[BLYP] O3W (Pm-3m) (remark: without LO-TO splitting): ω_max(Γ) = 563 cm-1
[SevenNet-l3i5+D3(BJ) (machine-learned potential)] CdS5Zn4 (R3m): formation energy = -0.8 eV/atom
[PBE+D3(BJ)] ReSSe (P-6m2): bulk modulus = 36 GPa
[LDA] O3Sn2Zn (P4/nmm), pressure: 0.5 GPa: average volume per atom = 16 Å³/atom
[revPBE] GeMg2NbO6 (R3): DOS near EF (about ±0.2 eV) = 0.466 states/eV per atom
[r2SCAN+rVV10] Ge2TiV (Cmmm): DOS near EF (about ±0.2 eV) = 0.643 states/eV per atom, avg. Fermi velocity vF = 3.418 10⁵ m/s
[AM05] BrCs3I2 (C2/m), pressure: 1.5 GPa: average volume per atom = 42 Å³/atom
[PBE] Ga3Ti2V3 (P63/mcm): net magnetic moment μ = 0.1 Bohr magnetons per atom